Ni3Al [Pm-3m], fluorine interstitial defect, ground-state configuration, F adjacent to 1 Al and 3 Ni / r2SCAN meta-GGA (remark: run without spin, though r2SCAN would give the crystal moments) / shortest F-Al distance 1.75 Å / shortest F-Ni distance 1.89 Å / distance of F from the nearest ideal Al site 1.44 Å
polar dissociation of an isolated Fe(CO)3(N2) molecule to Fe(CO)2(N2)⁻ and CO⁺ by electron impact / ωB97M-V//ωB97X-D3(BJ) (remark: not checked against measurements; the double hybrid and the other functionals disagree; spin-contaminated) / thermochemical threshold energy at 0 K 14.49 eV
the gas-phase protolysis NbBr5 + HCOOH → Nb(HCOO)Br4 + HBr / ωB97X-D3(BJ) / Nb-Br distance (reacting bond in the first reactant) 2.45 Å / Nb-Br Mayer bond order (reacting bond in the first reactant) 1.16 / Hirshfeld charge on the Nb in the first reactant 0.61 e / H-O distance (reacting bond in the second reactant) 0.97 Å / H-O Mayer bond order (reacting bond in the second reactant) 0.95
In-Zn-O in the amorphous phase (In:Zn at. ratio 1:1), In atom (bonded to 5 O; 2.73 Å from the defect) at an O vacancy holding two H (charge +2; as one H on metal and a hydroxyl; the missing O was bonded to 3 In and 1 Zn; nearest metals Zn at 1.9 Å, In at 2.2 Å, In at 2.2 Å, In at 2.7 Å and Zn at 3.3 Å) / r2SCAN meta-GGA (remark: not checked against measurements; a learned potential made the glass; the structure isn't a minimum in HSE06; without the cell's charged background, about 0.2 eV higher per unit of positive charge; with the core hole its sign may differ) / initial-state In 1s binding-energy shift (relative to its element's mean in the defect-free film) 0.65 eV / initial-state In 1s binding-energy shift (relative to the same atom without the defect) 0.27 eV
pair of neutral Si and Ar atoms in vacuum, spin-polarized (unrestricted), lowest state found / scalar-relativistic Hartree-Fock (remark: unlike r2SCAN's) / net number of unpaired spins (0.15 Å apart) 2 / net number of unpaired spins (0.45 Å apart) 2 / net number of unpaired spins (0.5 Å apart) 2 / net number of unpaired spins (0.6 Å apart) 2 / net number of unpaired spins (0.7 Å apart) 2 / net number of unpaired spins (0.8 Å apart) 2
amorphous In-Ga-Zn oxide (In:Ga:Zn = 2:2:1), O atom (bonded to 1 In and 2 Ga; 2.03 Å from the defect) at interstitial H (charge +1; as a hydroxyl; nearest metals Ga at 2.4 Å, Zn at 2.6 Å, In at 2.7 Å, Ga at 2.8 Å and In at 2.9 Å) / r2SCAN meta-GGA (remark: not checked against measurements; a learned potential made the glass; without the cell's charged background, about 0.2 eV higher per unit of positive charge; with the core hole its sign may differ) / initial-state O 1s binding-energy shift (relative to its element's mean in the defect-free film) -0.21 eV / initial-state O 1s binding-energy shift (relative to the same atom without the defect) 0.22 eV
Ga-Zn-O in the amorphous phase (Ga:Zn at. ratio 1:5), O atom (bonded to 2 Ga and 1 Zn; 2.86 Å from the defect) at interstitial H (charge -1; as a hydroxyl; nearest metals Zn at 2.2 Å, Ga at 2.3 Å, Zn at 2.5 Å, Zn at 2.6 Å and Zn at 2.7 Å) / HSE06 on r2SCAN geometries (remark: such values missed their lab check; a learned potential made the glass; metals trap two of the electrons, and in HSE06 such forms are almost never as stable as charge +1; includes a lasting rearrangement of the glass) / quadrupole coupling C_Q of ¹⁷O 5.02 MHz
NH2/NH-terminated amorphous Si3N4 (4.3 NH2/nm², 4.3 NH/nm²), HfI4 adsorbed on a full inhibitor layer of butanal (bound by butanal → C4H8O*; 0.9 per nm²), surface cell area 1.16 nm² / transition-state theory on rev-vdW-DF2//r2SCAN+rVV10 (remark: not checked against measurements; one patch of a glass that a learned potential made; the slab has a lower form; with estimated vibrations) / Arrhenius activation energy of molecular desorption (250 °C) 1.50 eV / log10 of the rate constant of molecular desorption in s⁻¹ (150 °C) 1.5 / log10 of the rate constant of molecular desorption in s⁻¹ (250 °C) 4.9 / log10 of the rate constant of molecular desorption in s⁻¹ (350 °C) 7.2
cementite-type Pd3Si, r²SCAN geometry, c < a < b setting / r2SCAN+SOC / ballistic conductance per area (across the (111) plane) 0.237 ×10¹⁵ S/m²
H3O⁺-promoted hydrolysis of the Si–N bond of the Si3N4 model cluster Si(NH2)(OH)2-NH2 in water, microsolvated by 3 extra waters, 1 mol/L etchant, associative route / ωB97M-V/C-PCM//B3LYP-D4 (remark: this method missed its lab check; in ωB97M-V/SMD it lies below a neighboring minimum, so is no barrier from that side) / Gibbs energy of the second transition state relative to the separated reactants (H transfer, 25 °C) -9.3 kJ/mol / Gibbs energy of the third transition state relative to the separated reactants (2 H transfers, 25 °C) -4.3 kJ/mol
rutile-type TaO2, r2SCAN-optimized geometry / r2SCAN + Boltzmann transport with a constant mean free path (remark: not checked against measurements; the lattice has imaginary phonons at 295 K in one or more functionals) / transverse orbital magnetoresistance Δρ/ρ (averaged over three axes, with field times mean free path at 100 T nm) 0.19 % / transverse orbital magnetoresistance Δρ/ρ (averaged over three axes, with field times mean free path at 1000 T nm) 12 % / longitudinal orbital magnetoresistance Δρ/ρ (averaged over three axes, with field times mean free path at 100 T nm) 0.15 % / longitudinal orbital magnetoresistance Δρ/ρ (averaged over three axes, with field times mean free path at 1000 T nm) 7.7 %
GaF3(01-12) + 1 GaF3 unit, reaction Ga* + 3 F* + Sn(acac)2(g) → GaF2(acac)(g) + SnF(acac)(g) at the added Ga atom (originally bonded to 6 F), 2.01 nm² supercell / r2SCAN+rVV10 (remark: this method missed its lab check on which materials etch) / overall reaction energy per atom removed 1.68 eV
SbI3 on hydroxylated α-Al2O3(0001) with 15.3 bridging OH per nm², molecularly adsorbed at 0.73 per nm² / HSE06-D3//r2SCAN+rVV10 (remark: not checked against measurements) / adsorption energy (negative if bound) -1.63 eV
non-crystalline In–Ga–Zn oxide with [In]:[Ga]:[Zn] = 4:1:1, In atom (bonded to 5 O; 2.52 Å from the defect) at interstitial H (charge -1; as a hydroxyl; nearest metals Zn at 2.3 Å, Ga at 2.5 Å, In at 2.5 Å, Zn at 2.7 Å and Ga at 2.8 Å) / r2SCAN meta-GGA (remark: such values missed their lab check, which had only other elements; a learned potential made the glass; it may ionize in a larger cell; metals trap two of the electrons, and in HSE06 such forms are almost never as stable as charge +1) / quadrupole coupling C_Q of ¹¹⁵In -188 MHz / field-gradient asymmetry η 0.48
bare RuAl(110), N atom (in C4H12N2Si; bonded to 2 C and Si, and to Al of the surface) of reacted SiH2(NMe2)2 (split into C4H12N2Si (on Al and Ru) and 2 × H (on Ru)), coverage 1.00 per nm² / r2SCAN+rVV10 (remark: other products may be lower) / bond length N-C 1.47 Å / bond length N-Si 1.83 Å / bond length N-Al (to the surface) 2.18 Å / height above the adsorbate-free surface's top heavy atom 2.3 Å
low quartz (SiO2), aluminum on the silicon site complexed with boron on the silicon site, charge -1, spin 1/2, about C1 symmetry, nucleus: Si with 4 O at 1.60 to 1.62 Å, 3.61 Å from the atom with the most spin / PBEsol on HSE06 geometries (remark: HSE06, which gave the structure, may spread the hole too far; the isotropic part lacks core polarization) / isotropic ²⁹Si hyperfine coupling a 5.18 MHz / axial ²⁹Si hyperfine coupling b (A∥ = a + 2b) -0.68 MHz
amorphous InGaZnO4 of low density (5.24 g/cm³), O atom (bonded to 2 In, 1 Ga and 1 Zn; 3.44 Å from the defect) at interstitial H (charge -1; as a hydroxyl; nearest metals Ga at 2.3 Å, Zn at 2.6 Å, Ga at 2.7 Å, Ga at 3.0 Å and In at 3.6 Å) / r2SCAN meta-GGA (remark: not checked against measurements; a learned potential made the glass; metals trap two of the electrons, and in HSE06 such forms are almost never as stable as charge +1; without the cell's charged background, about 0.2 eV higher per unit of positive charge; with the core hole its sign may differ) / initial-state O 1s binding-energy shift (relative to its element's mean in the defect-free film) -0.16 eV / initial-state O 1s binding-energy shift (relative to the same atom without the defect) 0.05 eV
N vacancy in the near-interface region of Si3N4 on polar-face GaN, 0.8 Å into the GaN from interface 2, the N face, (000-1), of GaN against Si3N4, total charge +2, reaction: H in the N vacancy → the vacancy + H on a nearby anion / HISS (remark: one path at one site in one model; not checked against measurements) / forward barrier 2.13 eV / reverse barrier 3.76 eV / reaction energy (final less initial state) -1.63 eV
gas-phase reaction WF6 + cyclo[OSiH2OSiH2] → W(OSiH2OSiH2F)F5, second reactant: a molecular model of a siloxane ring of two Si; surface modeled: silica / r2SCAN-D4//ωB97X-D3(BJ) (remark: not checked against measurements) / activation enthalpy at 298 K (from separated reactants, singlet path) -6.5 kJ/mol
non-polar Pbcn phase of HfO2 with 50% of the cations replaced by Zr, stress-free, Hf16Zr16O64 SQS supercell, one configuration / DFT (PBEsol) / shortest edge of the pseudocubic cell 4.944 Å / middle edge of the pseudocubic cell 5.200 Å / longest edge of the pseudocubic cell 5.698 Å
Ge, nickel interstitial defect, charge state q = 0 / HSE06 hybrid DFT / distance from Ni to Ge (the 6 nearest Ge) 2.41 Å
sulfur incorporated at one lattice site of the aluminum plane that terminates the (001) surface of theta-phase CuAl2 / r2SCAN+rVV10 on rescaled rev-vdW-DF2 geometries (remark: the same calculation in rev-vdW-DF2 missed its lab check on pure metals; metastable, as the impurity lies lower away from the site) / substitution energy (S taken from gaseous H2S minus H2, Al returned to solid Al) -0.49 eV / segregation energy (from the like site 4.7 Å deep, negative if this site is favored) -1.20 eV
slab model of the tetragonal HfO2 (100) surface (P42/nmc, free-standing, 8 cation layers), Miller indices referred to a 3.6 × 3.6 × 5.2 Å cell, NH substituted for O, 1 per 37 Å² surface cell on each side / HSE06 on r2SCAN+rVV10 geometries (remark: not checked against measurements; the film left that phase as it relaxed, and what it became depends on the search; sensitive to the arrangement of H; the k-mesh can miss a band edge) / ionisation energy (mean of both faces) 5.89 eV / electron affinity (mean of both faces) 1.11 eV / calculated band gap (counting any surface states) 4.78 eV
dissociation of adsorbed cyclo[CH(SiCl3)CHCHCHCH] into adsorbed Cp and SiCl3 on the Si-terminated (112) surface of tetragonal MoSi2 / harmonic transition-state theory on r2SCAN+rVV10//rev-vdW-DF2 (remark: the same calculation in rev-vdW-DF2 missed its lab check on barriers; the surface itself rearranges; the saddle is mainly another motion than the bond's breaking) / log10 of the backward rate constant in s⁻¹ (300 °C, per site at unit coverages) -3.5
Li2BaSi [Pmmn], r2SCAN structure, axes a < c < b / r2SCAN + Boltzmann transport with a constant mean free path (remark: not checked against measurements; its Fermi surface is small, so slight doping could change this greatly) / transverse orbital magnetoresistance Δρ/ρ (averaged over three axes, with field times mean free path at 100 T nm) 2.0 % / transverse orbital magnetoresistance Δρ/ρ (averaged over three axes, with field times mean free path at 1000 T nm) 93 % / longitudinal orbital magnetoresistance Δρ/ρ (averaged over three axes, with field times mean free path at 100 T nm) 0.27 % / longitudinal orbital magnetoresistance Δρ/ρ (averaged over three axes, with field times mean free path at 1000 T nm) 2.1 %
C vacancy near the interface of SiO2 on 4H-SiC(11-20), in 4H-SiC, d = 2.2 Å from interface 2, site CN = 4 (Si) / HISS (remark: one site in one model; shallow levels aren't counted; the defect moves or rebonds away from this site) / stable charge with the Fermi level at the VBM of 4H-SiC 2 e / stable charge with the Fermi level at the CBM of 4H-SiC 0.00 e
H-terminated Si0.5Ge0.5(100)-(2×1) (one H per dimer atom), C atom (in C7H7O; bonded to 3 C) of reacted benzaldehyde (turned into C7H7O (with H from the slab, on Si)), adsorbate coverage of 0.82 per nm² / r2SCAN ΔSCF on r2SCAN+rVV10 geometries (remark: its lab check passed, but had no case like this; one random arrangement of the alloy; other products may be lower) / core-level C 1s binding energy (from the vacuum level of the adsorbate-free surface, calibrated to one measured line) 289.38 eV
Al3Ta-on-Al3Ta(110) thermal ALD (Al termination, Ta(N(CH3)2)5 first, Al(CH3)3 second, H2 third), doses: 10 Pa for 2 s then 100 Pa for 10 s then 100 Pa for 10 s, with 5 s purges / a mean-field microkinetic model on optB88-vdW//rev-vdW-DF2 (worse than guessing on published processes) (remark: this model missed its lab check; the model has no sink for the precursor's carbon, so any that stays limits growth; saturation is unsure, as dense layers rebuild the surface; no growth of Al3Ta, with solid C favoured; that may be false, as this functional puts deposition too far uphill; not yet steady) / net Al growth per cycle (300 °C) 0.00 atoms/nm² / net Ta growth per cycle (300 °C) 0.00 atoms/nm²
all-amorphous HfO2-on-InGa3Zn2O8 stack, O vacancy with added N (charge +1; 6.7 Å into the amorphous InGa3Zn2O8 from the interface; nearest its centre are N at 0.0 Å, O at 1.5 Å and Ga at 2.0 Å) in a stack / PBEsol on HSE06 geometries (remark: atoms' shifts narrowly missed their lab check; one small model of the interface; includes a wider rearrangement of the stack) / initial-state O 1s binding-energy shift caused by the defect (one atom 3.4 Å from the defect's centre, the 3rd highest in value of 3 sorts there) 0.03 eV / initial-state O 1s binding-energy shift caused by the defect (one atom 3.4 Å from the defect's centre, the 2nd highest in value of 3 sorts there) 0.14 eV / initial-state O 1s binding-energy shift caused by the defect (one atom 3.4 Å from the defect's centre, the highest in value of 3 sorts there) 0.28 eV
gas-phase dissociation Ru(CO)3(NMe3) → Ru(CO)2(NMe3) + CO / B2GP-PLYP-D3(BJ)//ωB97X-D3(BJ) (remark: not checked against measurements) / bond dissociation energy at 0 K 1.74 eV
non-crystalline SiC hydrogenated to 42 at.% H (cell formula Si40C44H60), reaction Si-CH3 + HCl → Si-Cl + CH4 of one molecule with one Si-CH3 bond, at one 1.89 Å bond picked as typical, with the attacked Si bonded to 3 C and 1 Si, and the leaving C to 3 H and 1 Si at angles of 107°, 107° and 119° to the bond / r2SCAN+rVV10 (remark: the glass is a bond-switching model; the highest of 2 saddles) / calculated gap of the cell at Γ (at the transition state) 2.55 eV
InAl7N8 [Cm], phosphorus on the indium site, ordered alloy / HSE06 hybrid DFT (remark: a further charge may be stable) / highest stable charge 2 e / lowest stable charge 0.00 e